Computed values

H diffusion along the Σ5 (310)[001] symmetric tilt grain boundary in fcc Rh; DFT (PBEsol) (remark: the same calculation in r2SCAN missed its lab check); diffusion barrier of interstitial H along [001] 0.18 eV; diffusion barrier of interstitial H along [13̄0] 0.11 eV
H diffusion in bulk hcp Ru; r2SCAN meta-GGA (remark: this method missed its lab check); migration barrier of the interstitial H 0.52 eV
H diffusion in bulk fcc Ag; DFT (PBEsol) (remark: the same calculation in r2SCAN missed its lab check); migration barrier of the interstitial H 0.25 eV